PET-MAD-S 1.6+D3(BJ) (machine-learned potential) run on Ag2CdGeS4 (space group I-42m) finished: formation energy per atom = -0.49 eV atom⁻¹
DFT (r2SCAN) run on orthorhombic Ba1 Ni3 O4 (space group Cmmm) (remark: doubtful: the run may have ended in a false, metastable or unconverged electronic or spin state; without LO-TO splitting) finished: highest-frequency Γ mode without LO–TO splitting = 1284 cm-1
PET-OMat-S (machine-learned potential) run on monoclinic Al1 Ca3 Ga2 La3 Si3 (space group C2) finished: VRH shear modulus G = 30.54 GPa, modulus of elasticity (Hill average) = 76.55 GPa, maximum zone-centre phonon frequency ω_max of the modelled cell = 320.7 cm-1, mixing energy relative to CaLaGaSi and CaLaAlSi in the Amm2 structure = 0.279 meV atom⁻¹, Poisson's ratio (Voigt–Reuss–Hill average) = 0.253, polycrystalline longitudinal sound velocity = 4.729 km s⁻¹
rSCAN run on CaPbSe2 (space group P4/mmm) finished: computed minimum direct energy gap = 0.968 eV
DFT (PBEsol) run on K2Cd2SPo2 (space group C2/m) finished: hole effective mass m_h* harmonically averaged over directions = 0.602 m_0, VRH shear modulus G = 6.61 GPa, modulus of elasticity (Hill average) = 17.59 GPa, maximum zone-centre phonon frequency ω_max of the modelled cell = 314.1 cm-1, Poisson's ratio (Voigt–Reuss–Hill average) = 0.331, polycrystalline longitudinal sound velocity = 2.225 km s⁻¹
DFT (LDA) run on monoclinic ordered MgSiAs1.5P0.5 (space group C2) (remark: doubtful: it includes the strain energy of another functional's geometry) finished: formation energy per atom = -0.33 eV atom⁻¹
HISS+SOC run on Pt2PdGa (space group P4/mmm) finished: N(E) within ~0.2 eV of E_F = 0.343 states/eV per atom, average Fermi velocity = 8.460 10⁵ m/s
TASK run on hexagonal Cu1 Ga1 Pt1 (space group P63/mmc) finished: N(E) within ~0.2 eV of E_F = 0.259 states/eV per atom